Simulation summary

* SiH2(NHtBu)2 adsorbed on amorphous HfO2 with 6.7 OH per nm², intact molecule, surface coverage 0.42 nm^-2: r²SCAN+rVV10 (remark: not checked against measurements; one small patch, and a learned potential made the glass) adsorption energy (negative if bound) -1.35 eV
* AlMe3 adsorbed on α-quartz SiO2(0001) with 9.7 geminal silanols per nm², coverage 0.70 per nm², intact: r²SCAN+rVV10 (remark: this method missed its lab check; counts from the monomer, though the vapour can be largely dimers) adsorption energy (negative if bound) -1.05 eV
* atomic Cl adsorbed on hydroxylated α-Al2O3(0001), with 15.3 bridging OH per nm², coverage 0.73 per nm²: r²SCAN+rVV10 (remark: not checked against measurements) adsorption energy (negative if bound) -1.10 eV, E(adsorbate/surface) − E(surface) − ½E(Cl2) 0.21 eV
* GaEt3 adsorbed on Si(100)-(2×1), with one Cl on each dimer atom, coverage 0.85 per nm², intact: ωB97M-V//r²SCAN+rVV10 (remark: not checked against measurements; at best metastable, as a reacted form is lower in r2SCAN+rVV10) adsorption energy (negative if bound) -0.60 eV